| Crystal | Symmetry | Theory | Remark | Result |
|---|---|---|---|---|
| TaCa2N3 | C2/c, No. 15 | DFT (r2SCAN) | - | orientationally averaged effective hole mass (harmonic average) 0.555 mₑ |
| As2S2Te | R3m, No. 160 | rev-vdW-DF2 | - | orientationally averaged effective hole mass (harmonic average) 0.348 mₑ |
| Al2SrO4 | P21/m, No. 11 | MS1 | doubtful | orientationally averaged effective hole mass (harmonic average) 1.056 mₑ |
| SrCaGaSbO6 | I-4 | DFT (LDA) | doubtful | orientationally averaged effective hole mass (harmonic average) 1.393 mₑ |
| SrCd4O5 | I4/m, No. 87 | WC | - | orientationally averaged effective hole mass (harmonic average) 1.213 mₑ; Hill shear modulus 58.56 GPa; Young's modulus E in the Hill approximation 154.1 GPa; second-order elastic constant C11 233.4 GPa; second-order elastic constant C12 107.1 GPa |
| GaZn2LiS4 | I-42m, No. 121 | DFT (r2SCAN) | - | orientationally averaged effective hole mass (harmonic average) 0.602 mₑ |
| GaB4AsP3Sb | P1 | DFT (r2SCAN) | - | orientationally averaged effective hole mass (harmonic average) 0.295 mₑ; maximum zone-centre vibrational frequency of the computational cell 730.0 1/cm; excess enthalpy over a mechanical mixture of I-4 GaB4P4Sb and I-4 GaB4As4Sb 2.032 meV/atom |
| IrBaCsH6 | F-43m, No. 216 | DFT (r2SCAN) | doubtful | orientationally averaged effective hole mass (harmonic average) 7.538 mₑ |
| Al7As4Sb3 | R3m | DFT (LDA) | - | orientationally averaged effective hole mass (harmonic average) 0.252 mₑ |
| Zn2MgS2Se | I-4m2, No. 119 | SOGGA | - | orientationally averaged effective hole mass (harmonic average) 0.407 mₑ; Hill shear modulus 25.29 GPa; Young's modulus E in the Hill approximation 67.54 GPa; second-order elastic constant C11 111.8 GPa; second-order elastic constant C12 35.37 GPa |
| Mg2LiKAs2 | P4mm, No. 99 | rMGGAC | - | orientationally averaged effective hole mass (harmonic average) 0.776 mₑ |
| BAl3P3As | Pmm2, No. 25 | PBEsol+D3 | - | orientationally averaged effective hole mass (harmonic average) 0.309 mₑ |
| BeBaSbH | P3m1, No. 156 | r2SCAN+D4 | - | orientationally averaged effective hole mass (harmonic average) 0.521 mₑ |
| SnMg2GeAsP3 | P1, No. 1 | mBJ | - | orientationally averaged effective hole mass (harmonic average) 0.383 mₑ |
| ZnLiKTe2 | P3m1, No. 156 | MVS | - | orientationally averaged effective hole mass (harmonic average) 0.607 mₑ |
| W2SO5 | P4mm, No. 99 | DFT (LDA) | - | orientationally averaged effective hole mass (harmonic average) 1.305 mₑ |
| V2LuYO8 | I-4, No. 82 | r2SCAN+D3(BJ)-ATM | - | orientationally averaged effective hole mass (harmonic average) 2.149 mₑ |
| Ba3AsCl3 | Pm-3m, No. 221 | DFT (LDA) | - | orientationally averaged effective hole mass (harmonic average) 0.265 mₑ |
| Cs2AuCuSe2 | C2/m | TASK | doubtful | orientationally averaged effective hole mass (harmonic average) 0.540 mₑ |
| Sn3Ge3Se2Te4 | Cm, No. 8 | r2SCAN+rVV10 | doubtful: the cell's symmetry or starting geometry may have kept it from a lower structure | orientationally averaged effective hole mass (harmonic average) 0.146 mₑ |
| In3Ga3Se2STe3 | P1 | r2SCAN+D3(BJ) | - | orientationally averaged effective hole mass (harmonic average) 0.289 mₑ; maximum zone-centre vibrational frequency of the computational cell 301.0 1/cm; excess enthalpy over a mechanical mixture of Cm InGaSeTe and Cm InGaSTe -0.144 meV/atom |
| ordered Ba0.5Sr0.5Cl2 | R-3m, No. 166 | r2SCAN+D3(BJ)-ATM | - | orientationally averaged effective hole mass (harmonic average) 1.270 mₑ |
| AgBC4P2N2 | Cmm2, No. 35 | DFT-PBEsol | - | orientationally averaged effective hole mass (harmonic average) 1.694 mₑ; maximum zone-centre vibrational frequency of the computational cell 2260 1/cm |
| Pb2Cd2SSe3 | P3m1, No. 156 | TASK | - | orientationally averaged effective hole mass (harmonic average) 0.820 mₑ |
| GaAsS4 | I-4, No. 82 | TASK | doubtful | orientationally averaged effective hole mass (harmonic average) 1.077 mₑ |
| Na2TeBr4I2 | C2/m, No. 12 | v2-sregTM | - | orientationally averaged effective hole mass (harmonic average) 3.577 mₑ |
| Cd2BeSTe2 | Cm, No. 8 | DFT (r2SCAN) | - | orientationally averaged effective hole mass (harmonic average) 0.305 mₑ; Hill shear modulus 21.56 GPa; Young's modulus E in the Hill approximation 56.82 GPa; νH 0.318; polycrystalline longitudinal sound velocity 3.901 km s⁻¹ |
| Zn4S2SeTe | I-42m, No. 121 | vdW-DF3-opt2 | - | orientationally averaged effective hole mass (harmonic average) 0.250 mₑ |
| MgGeN2 | I-42d, No. 122 | DFT-PBEsol | - | orientationally averaged effective hole mass (harmonic average) 0.534 mₑ; Hill shear modulus 78.80 GPa; Young's modulus E in the Hill approximation 202.2 GPa; second-order elastic constant C11 243.9 GPa; second-order elastic constant C12 100.2 GPa |
| Bi2ZnCaSr | Cmc21, No. 36 | DFT (r2SCAN) | - | orientationally averaged effective hole mass (harmonic average) 0.162 mₑ; maximum zone-centre vibrational frequency of the computational cell 223.7 1/cm |
| Ca2LiSbO | P4/mmm, No. 123 | DFT (r2SCAN) | - | orientationally averaged effective hole mass (harmonic average) 0.147 mₑ |
| NaKO | Cmce, No. 64 | DFT (r2SCAN) | doubtful | orientationally averaged effective hole mass (harmonic average) 4.049 mₑ |